Relaxed structures from a DFT study of Bi on Ag's site at the coherent twin boundary on (111) in Ag (Fm-3m)

They can include metastable forms, forms that only their symmetry keeps from distorting, and reference structures, such as a clean host or a free molecule. Many lattices were held, and may come from another functional. Learned potentials proposed many of the starting structures, and made any amorphous part.

A periodic cell with the fault and a point defect at one site (167 Ag and 1 Bi atoms), relaxed in r2SCAN:
168
Lattice="8.7106 -5.0291 0 0 10.0582 0 0 0 33.2291" pbc="T T T"
Ag 5.793 -3.344 2.317
Ag 1.454 -0.839 2.312
Ag 4.351 -0.833 2.334
Ag 7.256 -0.845 2.334
Ag 0 1.678 2.312
Ag 2.918 1.685 2.317
Ag 5.814 1.678 2.334
Ag 1.454 4.184 2.334
Ag 4.36 4.196 2.334
Ag 7.257 4.19 2.312
Ag 0 6.689 2.317
Ag 2.896 6.707 2.334
Ag 7.22 -4.169 4.64
Ag 1.49 0.86 4.64
Ag 0 8.337 4.64
Ag 2.901 -1.675 4.709
Ag 5.793 -1.67 4.705
Ag 4.368 0.847 4.705
Ag 7.26 0.823 4.705
Ag 0 3.349 4.709
Ag 2.917 3.359 4.705
Ag 5.81 3.354 4.709
Ag 1.45 5.852 4.705
Ag 4.343 5.876 4.705
Ag 4.343 -2.507 7.103
Ag 7.208 -2.455 7.103
Bi 0 0 7.103
Ag 2.981 0.014 7.103
Ag 5.807 0 7.103
Ag 7.232 2.441 7.103
Ag 4.368 2.522 7.103
Ag 1.503 2.574 7.103
Ag 0 5.014 7.103
Ag 2.904 5.029 7.103
Ag 5.73 5.043 7.103
Ag 1.478 7.47 7.103
Ag 2.901 -1.675 9.496
Ag 5.793 -1.67 9.5
Ag 4.368 0.847 9.5
Ag 7.26 0.823 9.5
Ag 0 3.349 9.496
Ag 2.917 3.359 9.5
Ag 5.81 3.354 9.496
Ag 1.45 5.852 9.5
Ag 4.343 5.876 9.5
Ag 7.22 -4.169 9.565
Ag 1.49 0.86 9.565
Ag 0 8.337 9.565
Ag 5.793 -3.344 11.888
Ag 1.454 -0.839 11.893
Ag 4.351 -0.833 11.871
Ag 7.256 -0.845 11.871
Ag 0 1.678 11.893
Ag 2.918 1.685 11.888
Ag 5.814 1.678 11.871
Ag 1.454 4.184 11.871
Ag 4.36 4.196 11.871
Ag 7.257 4.19 11.893
Ag 0 6.689 11.888
Ag 2.896 6.707 11.871
Ag 4.35 -2.512 14.242
Ag 7.257 -2.515 14.25
Ag 2.904 0.002 14.25
Ag 5.807 0 14.238
Ag 1.454 2.514 14.25
Ag 4.36 2.517 14.242
Ag 7.261 2.513 14.25
Ag 0 5.023 14.242
Ag 2.904 5.029 14.238
Ag 5.807 5.031 14.25
Ag 1.45 7.542 14.25
Ag 0 0 14.259
Ag 7.258 -4.19 16.62
Ag 2.902 -1.676 16.614
Ag 5.805 -1.675 16.61
Ag 1.453 0.839 16.62
Ag 4.358 0.839 16.61
Ag 7.259 0.836 16.61
Ag 0 3.351 16.614
Ag 2.906 3.354 16.61
Ag 5.808 3.353 16.614
Ag 1.452 5.865 16.61
Ag 4.353 5.868 16.61
Ag 0 8.38 16.62
Ag 5.806 -3.352 18.981
Ag 1.452 -0.838 18.983
Ag 4.355 -0.836 18.98
Ag 7.257 -0.84 18.98
Ag 0 1.677 18.983
Ag 2.905 1.677 18.981
Ag 5.809 1.676 18.98
Ag 1.453 4.189 18.98
Ag 4.356 4.193 18.98
Ag 7.259 4.191 18.983
Ag 0 6.704 18.981
Ag 2.901 6.705 18.98
Ag 4.354 -2.514 21.347
Ag 7.259 -2.516 21.347
Ag 0 0 21.349
Ag 2.903 0.001 21.347
Ag 5.807 0 21.346
Ag 1.452 2.513 21.347
Ag 4.356 2.515 21.347
Ag 7.26 2.515 21.347
Ag 0 5.028 21.347
Ag 2.904 5.029 21.346
Ag 5.808 5.03 21.347
Ag 1.451 7.544 21.347
Ag 7.258 -4.19 23.717
Ag 2.902 -1.675 23.717
Ag 5.808 -1.676 23.717
Ag 1.453 0.839 23.717
Ag 4.355 0.838 23.717
Ag 7.258 0.839 23.717
Ag 0 3.35 23.717
Ag 2.903 3.353 23.717
Ag 5.809 3.354 23.717
Ag 1.452 5.868 23.717
Ag 4.355 5.867 23.717
Ag 0 8.381 23.717
Ag 4.354 -2.514 26.088
Ag 7.259 -2.516 26.087
Ag 0 0 26.085
Ag 2.903 0.001 26.087
Ag 5.807 0 26.088
Ag 1.452 2.513 26.087
Ag 4.356 2.515 26.088
Ag 7.26 2.515 26.087
Ag 0 5.028 26.088
Ag 2.904 5.029 26.088
Ag 5.808 5.03 26.087
Ag 1.451 7.544 26.087
Ag 5.806 -3.352 28.454
Ag 1.452 -0.838 28.451
Ag 4.355 -0.836 28.454
Ag 7.257 -0.84 28.454
Ag 0 1.677 28.451
Ag 2.905 1.677 28.454
Ag 5.809 1.676 28.454
Ag 1.453 4.189 28.454
Ag 4.356 4.193 28.454
Ag 7.259 4.191 28.451
Ag 0 6.704 28.454
Ag 2.901 6.705 28.454
Ag 7.258 -4.19 30.815
Ag 2.902 -1.676 30.82
Ag 5.805 -1.675 30.824
Ag 1.453 0.839 30.815
Ag 4.358 0.839 30.824
Ag 7.259 0.836 30.824
Ag 0 3.351 30.82
Ag 2.906 3.354 30.824
Ag 5.808 3.353 30.82
Ag 1.452 5.865 30.824
Ag 4.353 5.868 30.824
Ag 0 8.38 30.815
Ag 4.35 -2.512 33.192
Ag 7.257 -2.515 33.184
Ag 0 0 33.175
Ag 2.904 0.002 33.184
Ag 5.807 0 33.197
Ag 1.454 2.514 33.184
Ag 4.36 2.517 33.192
Ag 7.261 2.513 33.184
Ag 0 5.023 33.192
Ag 2.904 5.029 33.197
Ag 5.807 5.031 33.184
Ag 1.45 7.542 33.184

A periodic cell with the fault and a point defect at one site (167 Ag and 1 Bi atoms), relaxed in r2SCAN:
168
Lattice="8.7106 -5.0291 0 0 10.0582 0 0 0 33.2291" pbc="T T T"
Ag 5.795 -3.345 2.336
Ag 8.67 -3.329 2.265
Ag 4.354 -0.837 2.335
Ag 7.246 -0.832 2.336
Ag 2.944 1.7 2.265
Ag 5.819 1.685 2.336
Ag 1.452 4.189 2.335
Ag 4.369 4.197 2.336
Ag 7.26 4.192 2.335
Ag 0.001 6.691 2.336
Ag 2.903 6.691 2.336
Ag 1.452 9.173 2.265
Ag 5.805 -1.675 4.728
Ag 8.671 -1.612 4.727
Bi 1.452 0.838 4.723
Ag 4.431 0.84 4.727
Ag 7.259 0.838 4.727
Ag 8.674 3.286 4.727
Ag 2.943 3.418 4.727
Ag 5.809 3.354 4.728
Ag 1.452 5.865 4.728
Ag 4.355 5.867 4.727
Ag 7.183 5.869 4.727
Ag 2.94 8.315 4.727
Ag 4.365 -2.521 7.123
Ag 7.256 -2.513 7.126
Ag 5.817 -0.005 7.123
Ag 4.358 2.516 7.126
Ag 7.249 2.508 7.123
Ag -0.001 5.041 7.123
Ag 2.904 5.041 7.123
Ag 5.797 5.024 7.123
Ag 1.452 7.54 7.126
Ag 2.943 -0.023 7.186
Ag 1.452 2.56 7.186
Ag 8.672 5.007 7.186
Ag 7.251 -4.185 9.511
Ag 5.801 -1.673 9.503
Ag 8.702 -1.672 9.511
Ag 1.452 0.838 9.512
Ag 4.363 0.844 9.511
Ag 7.259 0.838 9.503
Ag 2.912 3.357 9.511
Ag 5.813 3.356 9.503
Ag 1.452 5.861 9.503
Ag 4.355 5.867 9.503
Ag 0.001 8.372 9.511
Ag 2.903 8.372 9.511
Ag 5.806 -3.35 11.872
Ag 1.452 -0.838 11.875
Ag 4.354 -0.837 11.873
Ag 7.256 -0.838 11.872
Ag 0 1.676 11.875
Ag 2.903 1.676 11.875
Ag 5.809 1.679 11.872
Ag 1.452 4.189 11.873
Ag 4.359 4.191 11.872
Ag 7.261 4.192 11.873
Ag 0.002 6.703 11.872
Ag 2.902 6.703 11.872
Ag 4.354 -2.515 14.238
Ag 7.259 -2.514 14.24
Ag 0.001 0 14.242
Ag 2.903 0 14.242
Ag 5.807 0.001 14.238
Ag 1.452 2.514 14.242
Ag 4.355 2.515 14.24
Ag 7.26 2.514 14.238
Ag -0.001 5.028 14.238
Ag 2.904 5.028 14.238
Ag 5.807 5.03 14.238
Ag 1.452 7.543 14.24
Ag 7.259 -4.191 16.607
Ag 2.904 -1.677 16.607
Ag 5.807 -1.676 16.606
Ag 1.452 0.838 16.609
Ag 4.356 0.838 16.607
Ag 7.259 0.838 16.605
Ag 0 3.353 16.607
Ag 2.904 3.353 16.607
Ag 5.807 3.353 16.606
Ag 1.452 5.867 16.606
Ag 4.355 5.867 16.605
Ag 0 8.382 16.607
Ag 5.807 -3.353 18.973
Ag 1.452 -0.838 18.975
Ag 4.354 -0.837 18.974
Ag 7.259 -0.838 18.973
Ag 0 1.676 18.975
Ag 2.904 1.676 18.975
Ag 5.807 1.676 18.973
Ag 1.452 4.189 18.974
Ag 4.355 4.191 18.973
Ag 7.26 4.192 18.974
Ag 0 6.706 18.973
Ag 2.904 6.706 18.973
Ag 4.354 -2.515 21.34
Ag 7.259 -2.514 21.34
Ag -0.001 0 21.34
Ag 2.904 0 21.34
Ag 5.807 0.001 21.34
Ag 1.452 2.515 21.34
Ag 4.355 2.515 21.34
Ag 7.26 2.514 21.34
Ag -0.001 5.028 21.34
Ag 2.904 5.028 21.34
Ag 5.808 5.03 21.34
Ag 1.452 7.544 21.34
Ag 7.26 -4.19 23.712
Ag 2.902 -1.676 23.712
Ag 5.806 -1.676 23.713
Ag 1.452 0.838 23.71
Ag 4.354 0.839 23.712
Ag 7.259 0.838 23.712
Ag 0 3.351 23.712
Ag 2.903 3.351 23.712
Ag 5.808 3.353 23.713
Ag 1.452 5.866 23.713
Ag 4.355 5.867 23.712
Ag 0.001 8.383 23.712
Ag 7.258 -2.514 26.083
Ag 0 0 26.08
Ag 2.904 0 26.08
Ag 5.807 0.002 26.083
Ag 8.709 -0.001 26.083
Ag 1.452 2.515 26.08
Ag 4.357 2.515 26.083
Ag 7.261 2.514 26.083
Ag 2.905 5.028 26.083
Ag 5.807 5.031 26.083
Ag 1.452 7.542 26.083
Ag 4.353 7.543 26.083
Ag 8.709 -3.352 28.444
Ag 4.354 -0.837 28.449
Ag 2.905 1.677 28.444
Ag 1.452 4.189 28.449
Ag 7.26 4.192 28.449
Ag 1.452 9.218 28.444
Ag 5.805 -3.351 28.453
Ag 7.256 -0.837 28.453
Ag 5.81 1.678 28.453
Ag 4.358 4.192 28.453
Ag 0 6.703 28.453
Ag 2.904 6.703 28.453
Ag 7.258 -4.188 30.814
Ag 5.8 -1.673 30.822
Ag 8.708 -1.677 30.814
Ag 1.452 0.838 30.803
Ag 4.356 0.841 30.814
Ag 7.259 0.838 30.826
Ag 2.906 3.352 30.814
Ag 5.814 3.357 30.822
Ag 1.452 5.86 30.822
Ag 4.355 5.867 30.826
Ag 0.002 8.38 30.814
Ag 2.902 8.38 30.814
Ag 7.243 -2.505 33.174
Ag 2.905 -0.001 33.168
Ag 5.802 0.006 33.193
Ag 8.707 -0.007 33.193
Ag 1.452 2.516 33.168
Ag 4.371 2.524 33.174
Ag 7.267 2.515 33.193
Ag 2.907 5.022 33.193
Ag 5.812 5.035 33.193
Ag 8.709 5.028 33.168
Ag 1.452 7.525 33.174
Ag 4.347 7.544 33.193

A periodic cell with the fault and a point defect at one site (167 Ag and 1 Bi atoms), relaxed in r2SCAN:
168
Lattice="8.7106 -5.0291 0 0 10.0582 0 0 0 33.2291" pbc="T T T"
Ag 5.807 -3.353 2.354
Ag 8.633 -3.353 2.354
Ag 4.394 -0.906 2.354
Ag 7.259 -0.838 2.354
Bi 2.904 1.676 2.354
Ag 5.885 1.676 2.354
Ag 7.259 4.191 2.354
Ag 1.413 4.258 2.354
Ag 4.394 4.258 2.354
Ag 0 6.705 2.354
Ag 2.904 6.705 2.354
Ag 1.413 9.153 2.354
Ag 5.818 -1.683 4.747
Ag 8.708 -1.675 4.748
Ag 7.27 0.832 4.747
Ag 8.7 3.346 4.747
Ag 5.81 3.354 4.748
Ag 1.451 5.88 4.747
Ag 4.356 5.88 4.747
Ag 7.248 5.862 4.747
Ag 2.904 8.379 4.748
Ag 1.411 0.815 4.812
Ag 4.396 0.815 4.812
Ag 2.904 3.4 4.812
Ag 4.358 -2.512 7.125
Ag 7.26 -2.518 7.125
Ag 2.904 -0.003 7.141
Ag 5.819 -0.007 7.139
Ag 1.449 2.516 7.141
Ag 4.358 2.516 7.141
Ag 7.258 2.511 7.125
Ag 0.004 5.03 7.125
Ag 2.904 5.043 7.139
Ag 5.803 5.03 7.125
Ag 8.699 5.022 7.139
Ag 1.449 7.547 7.125
Ag 7.258 -4.191 9.501
Ag 5.808 -1.677 9.501
Ag 8.709 -1.675 9.5
Ag 1.451 0.838 9.504
Ag 4.356 0.838 9.504
Ag 7.26 0.838 9.501
Ag 2.904 3.353 9.504
Ag 5.809 3.354 9.5
Ag 1.451 5.868 9.501
Ag 4.356 5.868 9.501
Ag -0.001 8.381 9.501
Ag 2.904 8.38 9.5
Ag 5.807 -3.353 11.867
Ag 1.452 -0.838 11.868
Ag 4.355 -0.838 11.868
Ag 7.259 -0.838 11.869
Ag 0 1.677 11.868
Ag 2.904 1.676 11.87
Ag 5.807 1.677 11.868
Ag 1.452 4.191 11.868
Ag 4.356 4.191 11.868
Ag 7.258 4.191 11.869
Ag 0 6.705 11.867
Ag 2.904 6.706 11.869
Ag 4.356 -2.515 14.236
Ag 7.258 -2.515 14.236
Ag 0.001 0.001 14.235
Ag 2.904 0 14.235
Ag 5.806 0.001 14.235
Ag 1.452 2.514 14.235
Ag 4.355 2.514 14.235
Ag 7.259 2.514 14.236
Ag 0 5.03 14.236
Ag 2.904 5.028 14.235
Ag 5.807 5.03 14.236
Ag 1.451 7.544 14.236
Ag 7.259 -4.19 16.602
Ag 2.904 -1.674 16.602
Ag 5.806 -1.677 16.602
Ag 1.452 0.838 16.603
Ag 4.356 0.838 16.603
Ag 7.259 0.839 16.602
Ag 0.002 3.352 16.602
Ag 2.904 3.353 16.603
Ag 5.805 3.352 16.602
Ag 1.451 5.867 16.602
Ag 4.356 5.867 16.602
Ag 0.001 8.382 16.602
Ag 5.807 -3.353 18.969
Ag 1.452 -0.838 18.969
Ag 4.355 -0.838 18.969
Ag 7.259 -0.838 18.969
Ag 0 1.676 18.969
Ag 2.904 1.676 18.969
Ag 5.807 1.676 18.969
Ag 1.452 4.191 18.969
Ag 4.355 4.191 18.969
Ag 7.259 4.191 18.969
Ag 0 6.705 18.969
Ag 2.904 6.706 18.969
Ag 4.356 -2.514 21.336
Ag 7.259 -2.515 21.336
Ag 0.001 0.001 21.335
Ag 2.904 0 21.334
Ag 5.806 0.001 21.335
Ag 1.451 2.515 21.334
Ag 4.356 2.515 21.334
Ag 7.259 2.514 21.336
Ag 0.001 5.029 21.336
Ag 2.904 5.028 21.335
Ag 5.806 5.029 21.336
Ag 1.451 7.544 21.336
Ag 7.259 -4.19 23.706
Ag 2.904 -1.676 23.706
Ag 5.806 -1.677 23.706
Ag 1.452 0.838 23.705
Ag 4.355 0.838 23.705
Ag 7.259 0.839 23.706
Ag 0 3.353 23.706
Ag 2.904 3.353 23.705
Ag 5.807 3.353 23.706
Ag 1.451 5.867 23.706
Ag 4.356 5.867 23.706
Ag 0.001 8.381 23.706
Ag 7.258 -2.514 26.078
Ag 0.001 0 26.075
Ag 2.904 -0.001 26.073
Ag 5.806 0 26.075
Ag 8.71 0.001 26.078
Ag 1.451 2.515 26.073
Ag 4.356 2.515 26.073
Ag 7.26 2.515 26.078
Ag 2.904 5.028 26.075
Ag 5.808 5.03 26.078
Ag 1.452 7.542 26.078
Ag 4.355 7.542 26.078
Ag 5.807 -3.353 28.448
Ag 1.453 -0.839 28.44
Ag 4.355 -0.839 28.44
Ag 7.255 -0.836 28.446
Ag -0.001 1.678 28.44
Ag 2.904 1.676 28.434
Ag 5.808 1.678 28.44
Ag 1.45 4.191 28.44
Ag 4.357 4.191 28.44
Ag 7.263 4.193 28.446
Ag 0 6.705 28.448
Ag 2.904 6.701 28.446
Ag 7.261 -4.187 30.816
Ag 5.803 -1.676 30.816
Ag 8.698 -1.669 30.801
Ag 1.45 0.837 30.798
Ag 4.357 0.837 30.798
Ag 7.257 0.842 30.816
Ag 2.904 3.355 30.798
Ag 5.82 3.36 30.801
Ag 1.449 5.863 30.816
Ag 4.358 5.863 30.816
Ag 0.005 8.382 30.816
Ag 2.904 8.367 30.801
Ag 2.904 -0.047 33.124
Ag 1.411 2.538 33.124
Ag 4.396 2.538 33.124
Ag 7.248 -2.509 33.189
Ag 5.809 -0.001 33.188
Ag 8.7 0.007 33.189
Ag 7.27 2.52 33.189
Ag 2.904 5.032 33.188
Ag 5.818 5.036 33.189
Ag 8.708 5.028 33.188
Ag 1.451 7.531 33.189
Ag 4.356 7.531 33.189

A periodic cell with the fault and a point defect at one site (167 Ag and 1 Bi atoms), relaxed in r2SCAN:
168
Lattice="8.7106 -5.0291 0 0 10.0582 0 0 0 33.2291" pbc="T T T"
Ag 5.805 -3.352 2.377
Ag 1.492 -0.861 2.44
Ag 4.366 -0.844 2.375
Ag 7.258 -0.826 2.375
Ag 0 1.723 2.44
Ag 2.906 1.678 2.377
Ag 5.797 1.67 2.375
Ag 1.452 4.203 2.375
Ag 4.344 4.185 2.375
Ag 7.218 4.168 2.44
Ag 0 6.703 2.377
Ag 2.914 6.699 2.375
Ag 5.812 -1.676 4.748
Ag 4.353 0.834 4.748
Ag 7.256 0.842 4.748
Ag 2.899 3.353 4.748
Ag 1.454 5.871 4.748
Ag 4.357 5.863 4.748
Ag 7.257 -4.19 4.766
Ag 2.916 -1.684 4.763
Ag 1.454 0.839 4.766
Ag 5.795 3.346 4.763
Ag 0 3.367 4.763
Ag 0 8.379 4.766
Ag 4.358 -2.516 7.122
Ag 7.259 -2.514 7.128
Ag 0 0 7.135
Ag 2.904 -0.001 7.128
Ag 5.807 0 7.121
Ag 1.452 2.515 7.128
Ag 4.353 2.513 7.122
Ag 7.258 2.514 7.128
Ag 0 5.032 7.122
Ag 2.904 5.029 7.121
Ag 5.807 5.029 7.128
Ag 1.452 7.543 7.128
Ag 7.258 -4.19 9.5
Ag 2.903 -1.676 9.496
Ag 5.807 -1.675 9.495
Ag 1.453 0.839 9.5
Ag 4.357 0.838 9.495
Ag 7.258 0.837 9.495
Ag 0 3.353 9.496
Ag 2.904 3.354 9.495
Ag 5.807 3.353 9.496
Ag 1.452 5.866 9.495
Ag 4.354 5.867 9.495
Ag 0 8.381 9.5
Ag 5.807 -3.353 11.864
Ag 1.452 -0.838 11.864
Ag 4.355 -0.837 11.863
Ag 7.258 -0.839 11.863
Ag 0 1.677 11.864
Ag 2.904 1.677 11.864
Ag 5.809 1.676 11.863
Ag 1.453 4.19 11.863
Ag 4.356 4.193 11.863
Ag 7.258 4.191 11.864
Ag 0 6.705 11.864
Ag 2.902 6.705 11.863
Ag 4.355 -2.514 14.23
Ag 7.26 -2.516 14.23
Ag 0 0 14.23
Ag 2.902 0 14.23
Ag 5.807 0 14.23
Ag 1.451 2.513 14.23
Ag 4.356 2.515 14.23
Ag 7.259 2.516 14.23
Ag 0 5.029 14.23
Ag 2.904 5.029 14.23
Ag 5.808 5.029 14.23
Ag 1.451 7.545 14.23
Ag 7.259 -4.191 16.596
Ag 2.903 -1.676 16.596
Ag 5.808 -1.676 16.596
Ag 1.452 0.838 16.596
Ag 4.355 0.837 16.596
Ag 7.258 0.839 16.596
Ag 0 3.352 16.596
Ag 2.902 3.353 16.596
Ag 5.808 3.353 16.596
Ag 1.452 5.868 16.596
Ag 4.356 5.866 16.596
Ag 0 8.381 16.596
Ag 5.809 -3.354 18.963
Ag 1.452 -0.838 18.962
Ag 4.355 -0.838 18.963
Ag 7.258 -0.838 18.963
Ag 0 1.676 18.962
Ag 2.901 1.675 18.963
Ag 5.808 1.676 18.963
Ag 1.452 4.191 18.963
Ag 4.355 4.191 18.963
Ag 7.259 4.191 18.962
Ag 0 6.708 18.963
Ag 2.903 6.705 18.963
Ag 4.356 -2.515 21.329
Ag 7.259 -2.514 21.328
Ag 0 0 21.326
Ag 2.904 0 21.328
Ag 5.807 0 21.33
Ag 1.452 2.515 21.328
Ag 4.355 2.514 21.329
Ag 7.258 2.514 21.328
Ag 0 5.03 21.329
Ag 2.904 5.029 21.33
Ag 5.806 5.029 21.328
Ag 1.452 7.543 21.328
Ag 7.258 -4.191 23.696
Ag 2.903 -1.676 23.699
Ag 5.807 -1.676 23.701
Ag 1.452 0.839 23.696
Ag 4.356 0.838 23.701
Ag 7.258 0.838 23.701
Ag 0 3.352 23.699
Ag 2.904 3.354 23.701
Ag 5.807 3.353 23.699
Ag 1.452 5.867 23.701
Ag 4.355 5.867 23.701
Ag 0 8.381 23.696
Ag 4.352 -2.512 26.073
Ag 7.258 -2.515 26.067
Ag 0 0 26.061
Ag 2.904 0.001 26.067
Ag 5.807 0 26.075
Ag 1.453 2.515 26.067
Ag 4.359 2.517 26.073
Ag 7.26 2.513 26.067
Ag 0 5.025 26.073
Ag 2.904 5.029 26.075
Ag 5.806 5.03 26.067
Ag 1.451 7.543 26.067
Ag 5.795 -3.345 28.428
Ag 1.454 -0.839 28.425
Ag 4.353 -0.834 28.443
Ag 7.256 -0.842 28.443
Ag 0 1.679 28.425
Ag 2.916 1.684 28.428
Ag 5.812 1.676 28.443
Ag 1.454 4.187 28.443
Ag 4.358 4.195 28.443
Ag 7.257 4.19 28.425
Ag 0 6.691 28.428
Ag 2.899 6.705 28.443
Ag 7.219 -4.168 30.752
Ag 2.905 -1.677 30.816
Ag 5.797 -1.67 30.817
Ag 4.366 0.844 30.817
Ag 7.258 0.826 30.817
Ag 1.492 0.861 30.752
Ag 0 3.355 30.816
Ag 2.914 3.359 30.817
Ag 5.805 3.352 30.816
Ag 1.452 5.855 30.817
Ag 4.344 5.873 30.817
Ag 0 8.335 30.752
Ag 4.355 -2.515 33.211
Ag 7.22 -2.447 33.21
Bi 0 0 33.21
Ag 2.981 0 33.21
Ag 5.807 0 33.211
Ag 7.22 2.447 33.21
Ag 4.355 2.515 33.211
Ag 1.491 2.582 33.21
Ag 0 5.029 33.211
Ag 2.904 5.029 33.211
Ag 5.729 5.029 33.21
Ag 1.491 7.476 33.21
